DFT results

amorphous mixed oxide of indium, gallium and zinc in the atomic proportions 4:2:3, O atom (bonded to 4 Zn at 1.91 to 1.97 Å), sample 3, generated by quenching, no defect introduced
functional: HSE06 on r2SCAN geometries
remark: such values missed their lab check; a learned potential made the glass; the sign means little, as η is near 1
C_Q(¹⁷O): 2.06 MHz

CHOH* dissociation into CH* and OH* on the Al/Sc-terminated Al3Sc(111) surface
functional: rev-vdW-DF2
remark: this method missed its lab check
intrinsic activation energy of the surface step, from the adsorbed reactant: 0.38 eV

the gas-phase reaction NbI5 → NbI4 + I
functional: CCSD(T)//PBE0-D3(BJ)
remark: not checked against measurements
BDE_298: 131.1 kJ mol⁻¹

half-Heusler MgNiSb, orientation-averaged, single crystal, diffuse surface scattering (p = 0)
functional: r2SCAN with spin–orbit coupling + a Boltzmann size-effect model
remark: not checked against measurements; its bulk resistivity comes from a calculation that missed its lab check
thin-film resistivity at 295 K and 5 nm thickness: 19.2 μΩ-cm
thin-film resistivity at 295 K and 10 nm thickness: 14.2 μΩ-cm
thin-film resistivity at 295 K and 20 nm thickness: 11.5 μΩ-cm
thin-film resistivity at 295 K and 50 nm thickness: 9.88 μΩ-cm

β-Si3N4 (P63/m), Mg on Si's site next to O on N's site, charge +1, spin 1, on the N site with 3 Si at a mean 1.74 Å, about C1 symmetry, nucleus: Si with 4 N at 1.72 to 1.74 Å, 4.11 Å from the atom with the most spin, mean of 2 alike
functional: PBEsol on HSE06 geometries
N↑ − N↓ in the atom's Voronoi cell: 0.003 electrons

Al (Fm-3m), substitutional In on the Al site at the (111) intrinsic stacking fault
functional: PBEsol on rescaled r2SCAN geometries (VASP)
remark: not checked against measurements
segregation energy at the site closest to the fault plane (negative = bound): -0.052 eV

gas-phase reaction AsH2(iBu) → AsH + isobutane
functional: transition-state theory on ωB97M(2)//PBE0-D3(BJ)
remark: not checked against measurements; the products need a change of spin
decadic logarithm of k∞ in s⁻¹ at a temperature of 200 °C: -9.1
decadic logarithm of k∞ in s⁻¹ at a temperature of 300 °C: -5.2
decadic logarithm of k∞ in s⁻¹ at a temperature of 400 °C: -2.5

(Al, F) co-substituted perovskite SrHfO3 (1 Al on Hf sites and 1 F on O sites per 8 formula units), lowest-energy configuration found, zero stress, space group P1, pseudocubic axes with a ≤ b ≤ c
functional: r2SCAN+rVV10
remark: not checked against measurements
lattice parameter a: 4.039 Å
lattice parameter b: 4.041 Å
unit cell parameter c: 4.057 Å
Vf.u.: 66.21 Å3
average bond angle at anions shared by neighboring octahedra: 160.1 degrees
maximum deviation from 90° of the angles between lattice vectors: 0.1 degrees

RuCp2 adsorbed on amorphous SiO2 with 4.1 F per nm², molecular adsorption, coverage 0.69 nm⁻²
functional: r2SCAN+rVV10
remark: one small patch, and a learned potential made the glass; the surface is metastable, as it has a lower form
adsorbate net charge from Bader analysis: 0.03 e
adsorption-induced vacuum level shift: -0.13 eV

4H-type BaSnO3, space group P31c, zero stress
functional: r2SCAN+rVV10
remark: not checked against measurements; the 4H hexagonal cell's phonons weren't tested
shortest unit-cell edge: 5.895 Å
intermediate lattice parameter: 5.895 Å
largest of the lattice constants a, b and c: 9.973 Å
Vf.u.: 75.05 Å3
greatest distance of any atom from its ideal site: 0.30 Å

amorphous Si4O5N2 with one added Na atom, charge state q = 0, lowest-energy site per supercell, averaged over supercells
functional: r²SCAN
remark: this method missed its lab check; a learned potential made the glass; charge or spin leaves the guest in some cells
shortest interatomic distance from Na: 2.32 Å

gaseous FeCp(CO)2, name: dicarbonyl(cyclopentadienyl)iron
functional: r2SCAN-D4//ωB97X-D3(BJ)
remark: not checked against measurements
vertical IE: 7.64 eV

the gas-phase reaction WF5Br → WF5 + Br
functional: PBE0-D3(BJ)
BDE_298: 252.2 kJ mol⁻¹
ΔS of reaction at T = 298 K and p = 1 bar: 159 J/(mol K)

W (Im-3m), 1/2[1-11](110) slip, εxx = εyy = +2%, with x and y in the plane
functional: RPBE on r2SCAN geometries
remark: not checked against measurements
γ_usf with in-plane atomic positions held fixed and relaxation along the plane normal: 1708 mJ/m²

one Cu atom on free-standing graphene with a divacancy whose 4 rim atoms are replaced by N, where it lands
functional: r2SCAN+rVV10
net Bader charge of Cu: 1.06 e
m_Hirshfeld(Cu): 0.59 μB
M_tot: 1 μB
distance of closest approach between Cu and N atoms: 1.91 Å

gas-phase dissociation SeH(OMe)⁺ → Se(OMe)⁺ + H
functional: ωB97M-V//ωB97X-D3(BJ)
remark: not checked against measurements
dissociation energy D_0: 2.98 eV

the gas-phase reaction Si(OEt)4 + HF → SiF(OEt)3 + EtOH
functional: transition-state theory on ωB97M-V//PBE0-D3(BJ)
remark: not checked against measurements; the barrier from the reactants' complex may be much higher
log10 k_eff (s⁻¹) per molecule at 100 Pa co-reactant pressure and 200 °C: -3.0
log10 k_eff (s⁻¹) per molecule at 100 Pa co-reactant pressure and 300 °C: -2.1
log10 k_eff (s⁻¹) per molecule at 100 Pa co-reactant pressure and 400 °C: -1.4

H at an O vacancy site in amorphous In Ga oxide with In and Ga in the atomic ratio 1:2, 6-site average, local environment 1 In + 2 Ga
functional: HSE
remark: a learned potential made the glass; not checked against measurements
ΔE per H for filling the vacancy from H2(g), q = 0 (empty) → +1 (filled), EF = E_CBM (negative = favorable): -0.15 eV
ΔE per H for filling the vacancy from H2(g), q = +2 (empty) → +1 (filled), EF = E_CBM (negative = favorable): -0.32 eV

amorphous InGaZnO4 with 6.9×10¹⁴ OH/cm², reaction O-H* + Ti(NMe2)4 → O-Ti(NMe2)3* + HNMe2 (first ligand exchange), lateral cell area of 1.16 nm²
functional: rev-vdW-DF2//r2SCAN+rVV10
remark: not checked against measurements; one patch of a glass that a learned potential made; other bonds change too
energy change on going from the separated reactants to the separated products: -2.01 eV
reaction energy to the adsorbed product state, referenced to the separated reactants, before desorption: -2.51 eV
desorption energy of the gaseous product: 0.50 eV

Ti5Si3 (P63/mcm), Li on Si's site, rich limits set by the pure elements or spontaneous vacancies, ignoring other compounds
functional: r²SCAN
remark: not checked against measurements
dissolution energy of Li from bulk Li (Ti-rich): 1.43 eV
dissolution energy of Li from bulk Li (Si-rich): 3.60 eV

gaseous Ru(NMe2)3, name: tris(dimethylamido)ruthenium
functional: binary-encounter-Bethe (BEB) theory on Hartree-Fock orbitals with an ωB97M-V threshold
remark: not checked against measurements; its ionization threshold is unsure; Hartree-Fock's electronic state may differ from DFT's
rate coefficient for ionization by electron impact (Maxwell–Boltzmann distribution, k_BT_e = 2 eV): 9.8e-16 m³/s
rate coefficient for ionization by electron impact (Maxwell–Boltzmann distribution, k_BT_e = 3 eV): 6.5e-15 m³/s
rate coefficient for ionization by electron impact (Maxwell–Boltzmann distribution, k_BT_e = 5 eV): 3.8e-14 m³/s
rate coefficient for ionization by electron impact (Maxwell–Boltzmann distribution, k_BT_e = 10 eV): 1.9e-13 m³/s

an isolated pair of neutral As and Pd atoms, lowest electronic state found, spin-unrestricted
functional: scalar-relativistic ωB97M-V
remark: unlike r2SCAN's
net number of unpaired spins at a separation of 1.6 Å: 3
net number of unpaired spins at a separation of 1.8 Å: 3

a free-standing (100) film of 8 cation layers cut from non-polar orthorhombic (Pbcn) HfO2, indexed on a 4.9 × 5.7 × 5.2 Å cell, bare
functional: PBEsol on r2SCAN+rVV10 geometries
remark: not checked against measurements
surface energy per unit area (mean of both faces): 1.93 J/m²
energy measured from that of the bulk P21/c monoclinic structure: 580.4 meV per cation
polymorph energy of the bulk from which the slab was cut, measured from the monoclinic (P21/c) bulk: 133.1 meV per cation
magnitude of the vacuum-level offset between the two faces: 0.00 eV

Si(100)-(2×1), with one F on each dimer atom, etch step (*Si)SnF3 + F2(g) → *SiF + SnF4(g) (F2 breaking the last Sn-Si back bond; once the site has reacted with 2 F2; Sn in place of the reacting Si atom), 1.18 nm² cell
functional: r2SCAN+rVV10
remark: may include the relief of strain in an etched pit
change in zero-point energy from isolated reactants to isolated products: 0.04 eV